DFT results

LaPrSn₆ (#38) by r²SCAN (remark: 4f moments left out) => total magnetic moment per atom 0.0 μ_B/atom
AcWN₃ (#29) by HSE06 => total magnetic moment per atom 0.0 μ_B/atom